Calculated properties

B2GP-PLYP-D3(BJ)//ωB97X-D3(BJ) predicts that the gas-phase ion-pair formation e⁻ + YMe2(OH) → YMe2⁺ + OH⁻ + e⁻ (remark: not checked against measurements) has a thermodynamic threshold energy at 0 K of 9.43 eV.

PBE0-D3(BJ)//ωB97X-D3(BJ) predicts that the gas-phase dissociative ionization e⁻ + WO2(OH)(OtBu) → WO2(OH) + OtBu⁺ (rearranged) + 2 e⁻ (remark: not checked against measurements) has a thermodynamic threshold energy at 0 K of 10.65 eV.

CCSD(T)//ωB97X-D3(BJ) gives the gas-phase dissociative ionization e⁻ + MoCl2(NMe2) → MoCl2⁺ + NMe2 + 2 e⁻ (remark: not checked against measurements) a thermodynamic threshold energy at 0 K of 12.14 eV.

CCSD(T)//ωB97X-D3(BJ) predicts that dissociative electron attachment to gas-phase InHI₂ yielding H⁻ and InI₂ (remark: not checked against measurements) has a thermodynamic threshold energy at 0 K of 1.97 eV.

r²SCAN-D4//ωB97X-D3(BJ) gives the gas-phase dissociative ionization e⁻ + Mo(CO)2(PMe3) → Mo(CO)2⁺ + PMe3 + 2 e⁻ (remark: not checked against measurements) a thermodynamic threshold energy at 0 K of 9.82 eV.

PBE0-D3(BJ)//ωB97X-D3(BJ) predicts that the gas-phase dissociative ionization e⁻ + Ru(Me-amd)2 → Ru(Me-amd) + Me-amd⁺ (rearranged) + 2 e⁻ (Me-amd: N,N'-dimethylacetamidinato) (remark: not checked against measurements; a ground state's spin is unsure) has a thermodynamic threshold energy at 0 K of 12.64 eV.

PBE0-D3(BJ)//ωB97X-D3(BJ) predicts that the gas-phase dissociative electron attachment e⁻ + HfF2(NMe2) → HfF2 + NMe2⁻ (remark: not checked against measurements; the spin-orbit correction may lower a closed shell slightly too much) has a thermodynamic threshold energy at 0 K of 3.63 eV.

r²SCAN-D4//ωB97X-D3(BJ) gives the gas-phase dissociative electron attachment e⁻ + Ni(CO)(PMe3) → Ni(PMe3)⁻ (as loosely held pieces) + CO (remark: not checked against measurements; the double hybrid and the other functionals disagree) a thermodynamic threshold energy at 0 K of 2.87 eV.